{"formula": "ordered GaSb0.75P0.25", "sg": "#215", "xc": "DFT (PBEsol)", "B0 [GPa]": 58}
{"formula": "NbSi2Ti", "sg": "#47", "xc": "DFT-LDA", "B0 [GPa]": 163}
{"formula": "Au3CuNi2Sn2", "sg": "#38", "xc": "PET-OMat-S (machine-learned potential)", "B0 [GPa]": 95}
{"formula": "AsILi4", "sg": "#139", "xc": "PET-OMAD-S (machine-learned potential)", "B0 [GPa]": 24}
{"formula": "C2PbSi", "sg": "#122", "xc": "PET-MAD-S 1.6 (machine-learned potential)", "B0 [GPa]": 156}
{"formula": "CsCl-type CaHg", "xc": "MACE-MPA-0 (machine-learned potential)", "B0 [GPa]": 31}
{"formula": "W2Rh2C", "sg": "R-3m", "xc": "PET-OMAD-S (machine-learned potential)", "B0 [GPa]": 286}
{"formula": "MgCuO2", "sg": "Amm2", "xc": "PET-OMat-S (machine-learned potential)", "B0 [GPa]": 123}
{"formula": "CSi15", "sg": "#38", "xc": "GFN1-xTB (tight binding)", "B0 [GPa]": 89}
{"formula": "Ag2GaAlS4", "sg": "I-4", "xc": "MACE-MPA-0 (machine-learned potential)", "B0 [GPa]": 58}
{"formula": "CdO2Sr", "sg": "#123", "xc": "CHGNet 0.3.0 (machine-learned potential)", "B0 [GPa]": 91}
{"formula": "AlC2Ta", "sg": "#186", "xc": "PET-OMat-S (machine-learned potential)", "B0 [GPa]": 161}
{"formula": "BiLi2NbO6", "sg": "#146", "xc": "SevenNet-0 (machine-learned potential)", "B0 [GPa]": 64}
{"formula": "Hf2N5Nb2Si", "sg": "#71", "xc": "SevenNet-0 (machine-learned potential)", "B0 [GPa]": 180}
{"formula": "V2CoNiSi8", "sg": "R3m", "xc": "SevenNet-l3i5 (machine-learned potential)", "B0 [GPa]": 169}
{"formula": "trigonal Se", "sg": "#152", "experiment": "bulk modulus 8.3 GPa (298 K)", "xc": "PET-MAD-S 1.6+D3(BJ) (machine-learned potential)", "B0 [GPa]": 13}
{"formula": "zinc-blende CdSe", "sg": "F-43m", "experiment": "CdSe (P63mc): bulk modulus 53.2 GPa (ultrasonics)", "xc": "DFT (PBE)", "B0 [GPa]": 45}
{"formula": "RuSc", "sg": "#221", "case": "cell parameters taken from ScPt", "xc": "DFT (PBE)", "B0 [GPa]": 99}
{"formula": "ordered Cs0.5Rb0.5I", "sg": "#164", "xc": "DFT (PBEsol)", "B0 [GPa]": 10}
{"formula": "Hg3MgS2Se2", "sg": "#156", "xc": "PET-OMAD-S (machine-learned potential)", "B0 [GPa]": 52}
{"formula": "AlN", "sg": "#216", "experiment": "AlN (P63mc): bulk modulus 201 GPa", "xc": "DFT-LDA", "B0 [GPa]": 211}
{"formula": "ordered Ga0.5Al0.5As", "sg": "#156", "xc": "DFT (PBE)", "B0 [GPa]": 63}
{"formula": "ordered Ta0.4Nb0.6P", "sg": "#187", "xc": "PET-OMat-S (machine-learned potential)", "B0 [GPa]": 191}
{"formula": "3C-SiC", "sg": "F-43m", "experiment": "bulk modulus 225 GPa (cubic)", "xc": "RPBE", "B0 [GPa]": 211}